[r2SCAN] cubic NiSrGe (space group No. 198): Ni–Ge nearest-neighbor distance = 2.30 Å, Sr–Ni nearest-neighbor distance = 2.99 Å
[r2SCAN] monoclinic WSb2O6 (space group No. 4): W–O nearest-neighbor distance = 1.80 Å, Sb–O nearest-neighbor distance = 1.99 Å
[r2SCAN] trigonal SnAg2Ca3 (space group No. 164): Ca–Ag nearest-neighbor distance = 3.20 Å, Ca–Sn nearest-neighbor distance = 3.22 Å
[r²SCAN+rVV10] trigonal SnSmTlBr6 (space group No. 149): Sm–Br nearest-neighbor distance = 2.86 Å, Sn–Br nearest-neighbor distance = 2.96 Å, Tl–Br nearest-neighbor distance = 3.27 Å
[r2SCAN] tetragonal Al4Ag3MgSr2 (space group No. 115): Ag–Al nearest-neighbor distance = 2.63 Å, Mg–Al nearest-neighbor distance = 2.77 Å, Sr–Al nearest-neighbor distance = 3.40 Å
[r2SCAN] tetragonal FeK3O2 (space group No. 92): Fe–O nearest-neighbor distance = 1.77 Å, K–O nearest-neighbor distance = 2.53 Å
[r2SCAN] tetragonal Zr2AuO2 (space group No. 139): Zr–O nearest-neighbor distance = 2.16 Å, Au–Zr nearest-neighbor distance = 3.08 Å
[r²SCAN+rVV10] monoclinic C2H9BKN (space group No. 14): C–H nearest-neighbor distance = 1.09 Å, B–H nearest-neighbor distance = 1.24 Å, C–N nearest-neighbor distance = 1.45 Å, K–H nearest-neighbor distance = 2.67 Å
[r2SCAN] tetragonal AlAg3Sc4 (space group No. 123): Sc–Ag nearest-neighbor distance = 2.92 Å, Sc–Al nearest-neighbor distance = 2.95 Å
[r²SCAN+rVV10] rhombohedral SnU3Rb2S8 (space group No. 160): Sn–S nearest-neighbor distance = 2.61 Å, U–S nearest-neighbor distance = 2.63 Å, Rb–S nearest-neighbor distance = 3.16 Å
[r2SCAN] trigonal Tc3Ba6O14 (space group No. 143): Tc–O nearest-neighbor distance = 1.81 Å, Ba–O nearest-neighbor distance = 2.61 Å
[r2SCAN] cubic CuCo4Sc (space group No. 216): closest Co–Co contact distance = 2.38 Å, Co–Cu nearest-neighbor distance = 2.79 Å, Sc–Co nearest-neighbor distance = 2.79 Å
[r²SCAN+U] Ca4Mn4O11 (space group P21): Mn–O nearest-neighbor distance = 1.85 Å, Ca–O nearest-neighbor distance = 2.30 Å
[r2SCAN] GdMnGe (space group Pnma): Mn–Ge nearest-neighbor distance = 2.61 Å, Gd–Ge nearest-neighbor distance = 3.03 Å
[r2SCAN] orthorhombic Rh14NiCo (space group No. 38): Co–Rh nearest-neighbor distance = 2.62 Å, Ni–Rh nearest-neighbor distance = 2.62 Å, closest Rh–Rh contact distance = 2.63 Å
[r2SCAN] YIrSb (space group Pnma): Ir–Sb nearest-neighbor distance = 2.65 Å, Y–Ir nearest-neighbor distance = 3.01 Å